suolunite (Ca2Si2O5(OH)2·H2O) (Fdd2) was studied in r²SCAN, where its gravimetric heat capacity at constant volume (298 K) equals 0.846 J/g·K.

Within r2SCAN+rVV10, In2Cu2Te3S (C2) is found to have a gravimetric heat capacity at constant volume (298 K) of 0.247 J/g·K.

Within r2SCAN+U+rVV10, Rb2MnCl4 (I4/mmm) is found to have a gravimetric heat capacity at constant volume (298 K) of 0.458 J/g·K.

KTeOF3 (P21) was studied in r²SCAN, where its gravimetric heat capacity at constant volume (298 K) equals 0.534 J/g·K.

AgScTe2 (P-421m) was studied in r2SCAN+rVV10, where its gravimetric heat capacity at constant volume (298 K) equals 0.237 J/g·K.

Within r²SCAN, tetragonal LiBO2 is found to have a gravimetric heat capacity at constant volume (298 K) of 1.07 J/g·K.

Within r2SCAN+rVV10, InMn2CuSe4 (I-42m) is found to have a gravimetric heat capacity at constant volume (298 K) of 0.314 J/g·K.

Sr4SbPO (I4mm) was studied in r2SCAN+rVV10, where its gravimetric heat capacity at constant volume (298 K) equals 0.317 J/g·K.

orthorhombic AgCsCl2 was studied in r2SCAN+rVV10, where its gravimetric heat capacity at constant volume (298 K) equals 0.312 J/g·K.

Ba2La2CoTe2O12 (R-3) was studied in r2SCAN+U, where its gravimetric heat capacity at constant volume (298 K) equals 0.356 J/g·K.

ThNCl (P4/nmm) was studied in r²SCAN, where its gravimetric heat capacity at constant volume (298 K) equals 0.227 J/g·K.

Within r2SCAN+rVV10, Ag2SrSiSe4 (I222) is found to have a gravimetric heat capacity at constant volume (298 K) of 0.290 J/g·K.

KNO3 phase IV was studied in r²SCAN, where its gravimetric heat capacity at constant volume (298 K) equals 0.828 J/g·K.

BiPbO2Cl (Cmcm) was studied in r²SCAN, where its gravimetric heat capacity at constant volume (298 K) equals 0.230 J/g·K.

Within r²SCAN, ZrPr2S5 (Pnma) is found to have a gravimetric heat capacity at constant volume (298 K) of 0.343 J/g·K.

Within r²SCAN, YSiBO5 (P3_1) is found to have a gravimetric heat capacity at constant volume (298 K) of 0.582 J/g·K.

AgNa2As (Cmcm) was studied in r²SCAN, where its gravimetric heat capacity at constant volume (298 K) equals 0.421 J/g·K.

Th2N2Te (I4/mmm) was studied in r²SCAN, where its gravimetric heat capacity at constant volume (298 K) equals 0.171 J/g·K.

Within r²SCAN, BaLiBO3 (P2_1/c) is found to have a gravimetric heat capacity at constant volume (298 K) of 0.507 J/g·K.

Within r2SCAN+rVV10, Ga2AgAsSe2 (I-4m2) is found to have a gravimetric heat capacity at constant volume (298 K) of 0.295 J/g·K.

ScKRb2F6 (P2_1/c) was studied in r²SCAN, where its gravimetric heat capacity at constant volume (298 K) equals 0.608 J/g·K.

Within r2SCAN+U, CrNa2H2F8 (C2/m) is found to have a gravimetric heat capacity at constant volume (298 K) of 0.965 J/g·K.

Within r²SCAN, W2CuTmO8 (P2/c) is found to have a gravimetric heat capacity at constant volume (298 K) of 0.311 J/g·K.

LiSi2N3 (Cmc2_1) was studied in r²SCAN, where its gravimetric heat capacity at constant volume (298 K) equals 0.811 J/g·K.